Crystal & Space group & System & Functional & Atomic volume [Å³ per atom] \\
\hline
Mo$_{2}$TiSiC$_{4}$ & P3m1 & - & PET-MAD-S 1.6 (machine-learned potential) & 12 \\
UNi$_{5}$ & F$\bar{4}$3m & (001) plane strained biaxially by +2% & MACE-MPA-0 (machine-learned potential) & 13 \\
Cs$_{2}$NaVClF$_{5}$ & I4mm & FM state & GGA-PBEsol & 19 \\
Ni$_{2}$Ag$_{2}$Cu$_{3}$Al$_{3}$ & Cm & under an applied pressure of 3 GPa & GGA-PBEsol & 13 \\